Calculations on O atoms dispersed at random in the lattice interstices of AlCo [Pm-3m, No. 221] (2.8 per 100 lattice sites, begun with parallel moments) with r2SCAN on PBEsol geometries (remark: some moments ended antiparallel, which may not be the lowest order; the interstitials may not be on their most stable site; this functional tends to overestimate metals' moments) yield a mean size of an atom's magnetic moment of 0.17 μB and a largest size of an atom's magnetic moment of 0.88 μB.